Calculated properties

LiAl5S8 in F-43m by r2SCAN → magnetic moment 0.00 μB per atom
Na$_{3}$CaNb$_{4}$O$_{12}$ in No. 6 by r²SCAN+rVV10 → magnetic moment 0.00 μB per atom
Y$_{14}$N$_{9}$S$_{5}$ in No. 166 by r2SCAN → magnetic moment 0.00 μB per atom
SrHg3Ti4O12 in Im-3 by r2SCAN → magnetic moment 0.00 μB per atom
Fe$_{2}$Cu in No. 139 by r2SCAN → magnetic moment 1.89 μB per atom
SnSeS in No. 164 by r²SCAN+rVV10 → magnetic moment 0.00 μB per atom
indium monosulfide in No. 10 by r2SCAN → magnetic moment 0.00 μB per atom
BaB3N3F2 in P-1 by r²SCAN+rVV10 → magnetic moment 0.00 μB per atom
C15 LaRh$_{2}$ by r2SCAN → magnetic moment 0.00 μB per atom
monoclinic zirconia by r²SCAN+rVV10 → magnetic moment 0.00 μB per atom
GaAl$_{3}$As$_{4}$ in No. 121 by HSE06 → magnetic moment 0.00 μB per atom
SbTe in No. 166 by rev-vdW-DF2 → magnetic moment 0.00 μB per atom
AgAuZn$_{2}$ in No. 123 by r2SCAN → magnetic moment 0.00 μB per atom
SrPd$_{2}$Zn$_{2}$ in No. 139 by r2SCAN → magnetic moment 0.00 μB per atom
Sr$_{2}$CaMn$_{6}$O$_{9}$ in No. 71 by r²SCAN+U → magnetic moment 0.00 μB per atom
NaErO$_{2}$ in No. 166 by r2SCAN (remark: 4f moments left out) → magnetic moment 0.00 μB per atom
rubidium disilicate in No. 215 by r2SCAN → magnetic moment 0.00 μB per atom
PF3 in P213 by r2SCAN → magnetic moment 0.00 μB per atom
Sc3ZnAl7Ge in P-1 by r2SCAN → magnetic moment 0.00 μB per atom
W$_{7}$N in No. 38 by r2SCAN → magnetic moment 0.00 μB per atom
DyThNi4 in Pmmm by r2SCAN (remark: 4f moments left out; the magnetic order is undecided) → magnetic moment 0.00 μB per atom
LaAcSb$_{2}$ in No. 166 by r2SCAN → magnetic moment 0.00 μB per atom
CsAl$_{2}$Br$_{6}$F in No. 205 by r2SCAN → magnetic moment 0.00 μB per atom
CuGaSiP$_{2}$S in No. 144 by r²SCAN+rVV10 → magnetic moment 0.00 μB per atom